DFT results

missing silicon atom with added H near the interface of amorphous SiO2 on amorphous InGaZnO4, 1.8 Å from interface 1 on the amorphous SiO2 side by DFT-HSE06 (remark: one site in one model; the passivant doesn't stay bonded at the defect; its depth differs with its charge; this method missed its lab check) => A_iso(17O) of the atom with the highest spin population, q = +3 -40.7 MHz
extra O atom at an interstitial site near the amorphous Al2O3/amorphous InGaZnO4 interface, 5.0 Å deep in the amorphous Al2O3 measured from interface #2, number of bonds: 1 to O for charge +2 e, 3 to Al for charge -2 e by DFT-HSE06 (remark: one site in one model; its depth differs with its charge; this method missed its lab check) => A_iso(17O) of the atom with the highest spin population, q = +2 -39.4 MHz